First-principles data

Task: estimate the r²SCAN+SOC result for Li2TlAsI6 (R-3) (+2% uniaxial strain along [0001], other dimensions held).
Answer: energy difference ΔE with respect to the unstrained lattice 0.673 meV per atom and σ (uniaxial, tension positive) 0.281 GPa

Q: What does PET-OMat-S (machine-learned potential) give for CaO3Sr2 (P-3m1) (-0.5% biaxial strain parallel to (0001))?
A: The energy difference ΔE with respect to the unstrained lattice is 0.479 meV per atom and the direction-averaged in-plane stress σip (positive for tension) is -0.940 GPa.

Q: What does GFN1-xTB (tight binding) give for B2NP (Pmn21) (-2.25% uniaxial strain along [010])?
A: The energy difference ΔE with respect to the unstrained lattice is 7.289 meV per atom and the σ (uniaxial, tension positive) is -11.80 GPa.

Task: estimate the r2SCAN meta-GGA result for chalcopyrite GeSb2Zn (I-42d) (+1.5% biaxial strain parallel to (001)).
Answer: energy difference ΔE with respect to the unstrained lattice 3.252 meV per atom and direction-averaged in-plane stress σip (positive for tension) 1.175 GPa

Task: estimate the non-SCC DFTB (tight binding) result for silicon(IV) oxide (C2) (-1.5% axial strain in the [100] direction).
Answer: energy difference ΔE with respect to the unstrained lattice 0.664 meV per atom and σ (uniaxial, tension positive) -0.853 GPa

Q: What does GGA-PBEsol give for AlAsB2P2 (I-4m2) (+1.5% biaxial strain parallel to (100))?
A: The energy difference ΔE with respect to the unstrained lattice is 6.172 meV per atom and the direction-averaged in-plane stress σip (positive for tension) is 4.352 GPa.

Task: estimate the r2SCAN meta-GGA result for MgTiIrAl (F-43m) (+2.4% biaxial strain in the (001) plane).
Answer: energy difference ΔE with respect to the unstrained lattice 9.623 meV per atom and direction-averaged in-plane stress σip (positive for tension) 4.392 GPa

Task: estimate the r2SCAN meta-GGA result for ordered Mg0.2Hg0.8S0.2Te0.8 (Imm2) (-3% axial strain in the [001] direction).
Answer: energy difference ΔE with respect to the unstrained lattice 1.831 meV per atom and σ (uniaxial, tension positive) -0.566 GPa

Task: estimate the HSE12s result for As4PdSr3 (Immm) (+2.4% biaxial strain parallel to (001)).
Answer: energy difference ΔE with respect to the unstrained lattice 9.265 meV per atom and direction-averaged in-plane stress σip (positive for tension) 2.210 GPa

Q: What does rev-vdW-DF2 give for Ruddlesden-Popper Ba2SnO4 (I4/mmm) (+1.6% biaxial strain in the (001) plane)?
A: The energy difference ΔE with respect to the unstrained lattice is 4.587 meV per atom and the direction-averaged in-plane stress σip (positive for tension) is 2.895 GPa.

Task: estimate the r2SCAN meta-GGA result for ordered Sn0.25Si0.75 (Imm2) (-0.8% axial strain in the [001] direction).
Answer: energy difference ΔE with respect to the unstrained lattice 0.646 meV per atom and σ (uniaxial, tension positive) -1.104 GPa

Task: estimate the MACE-MPA-0 (machine-learned potential) result for Zn2SSe (P3m1) (+2.25% uniaxial strain along [0001], other dimensions held).
Answer: energy difference ΔE with respect to the unstrained lattice 4.167 meV per atom and σ (uniaxial, tension positive) 2.633 GPa